Calculated properties

Calculations on La5Cu2As (P21/c) (no spin) with r2SCAN yield a volumetric mass density of 6.61 g/cm³, an energy of cohesion of 4.25 eV/atom and a DOS(EF) of 0.994 per eV per atom.
With r2SCAN, we obtain for Hg3 N5 Ti6 (P6₃/mmc) a calculated band gap of 0.00 eV.
Calculations on Nb2V5MnSiB4 (Imm2) with r2SCAN yield an elastic shear modulus of 66 GPa and a modulus of elasticity in tension of 177 GPa.
With r2SCAN, we obtain for FeNiGe (Cmcm) a volumetric mass density of 8.55 g/cm³, a formation energy with respect to competing phases of 52 meV/atom, an energy of cohesion of 4.53 eV/atom and a DOS(EF) of 0.47 per eV per atom.
With r2SCAN+rVV10, we obtain for Al2 As2 Sn1 (P3m1) a volume per atom of 23.9 Å³ per atom.
Calculations on B2 Si1 Ti1 W4 (I4/mcm) with r2SCAN yield a volume per atom of 12.5 Å³ per atom.
With r2SCAN+rVV10, we obtain for LaPdBi2 (P4/nmm) a volumetric mass density of 10.17 g/cm³, an energy of cohesion of 4.26 eV/atom and a DOS(EF) of 0.674 per eV per atom.
With r2SCAN, we obtain for O9 Sb2 Sr4 (P2₁/c) a volume per atom of 14.3 Å³ per atom.
With r2SCAN, we obtain for Ca2 O4 Si1 (P4/mmm) a calculated band gap of 4.21 eV.
Calculations on Al2 La1 (P4₂/mmc) with r2SCAN yield a net spin moment of 0.00 μ_B/atom.
With r2SCAN, we obtain for KCu2Ni2S3 (P4mm) an incompressibility of 55 GPa.
With HSE06, we obtain for Ge1 S4 V2 (P3̄m1) a calculated minimum direct band gap of 1.83 eV.
Calculations on B2 Ir11 Rh1 Sc2 Sn2 (Pmm2) with r2SCAN yield a net spin moment of 0.00 μ_B/atom.
Calculations on N4 Zr3 (P6₃/m) with r2SCAN yield a net spin moment of 0.00 μ_B/atom.
Calculations on ScVMoO7 (P21/c) with r2SCAN+rVV10 yield a calculated minimum direct band gap of 3.49 eV.
Calculations on Ir2 O5 Sr1 (P4bm) with r2SCAN yield a volumetric mass density of 9.23 g/cm³, a formation energy with respect to competing phases of 213 meV/atom, an energy of cohesion of 5.08 eV/atom and a DOS(EF) of 0.34 per eV per atom.
With r2SCAN+rVV10, we obtain for SrCrSb (P4/nmm) a max. atomic moment of 3.92 μB, a magnetisation μ0M of 0.00 T and an energy of the lowest non-ferromagnetic order relative to the ferromagnetic state of -341 meV per magnetic atom.
Calculations on Mn4 N3 (C2/m) with r2SCAN yield a max. atomic moment of 3.38 μB, a magnetisation μ0M of 0.00 T, a spin polarization ratio at the Fermi energy (absolute value) of 0.00 % and an energy of the lowest non-ferromagnetic order relative to the ferromagnetic state of -249 meV per magnetic atom.
With PET-OMat, harmonic, on a structure that the potential relaxed and DFT didn't, we obtain for F1 Mg2 Se4 V1 (P2₁/m) a wavenumber of the lowest-lying q = 0 optical phonon computed with an ML potential (negative for an unstable mode) of 56 cm-1, a ML-potential frequency of the top Gamma-point phonon excluding the LO shift of 700 cm-1, a lowest cell-doubling zone-boundary phonon frequency (MLIP, imaginary modes shown as negative) of 16 cm-1, a largest imaginary phonon frequency from a machine-learning potential (given as negative, 0 if none) of 0 cm-1, a highest phonon frequency from a machine-learned interatomic potential of 736 cm-1 and an average phonon frequency from a machine-learning interatomic potential of 225 cm-1.
With r2SCAN, we obtain for Co2 P1 (Fm3̄m) a net spin moment of 0.00 μ_B/atom.
Calculations on SrLa2CuO5 (C2/m) with r2SCAN yield an E_f of -2.91 eV/atom.
Calculations on Al3 In2 N5 (P2₁) with r2SCAN yield an E_f of -1.00 eV/atom.
With r2SCAN, we obtain for the Cr1 Ga5 Ti2 (113) surface (P4/mmm) a surface formation energy of 1.25 J/m2.
With r2SCAN, we obtain for chalcopyrite BeSiAs2 (I-42d) a volumetric mass density of 4.10 g/cm³, a formation energy with respect to competing phases of -118 meV/atom and an energy of cohesion of 3.85 eV/atom.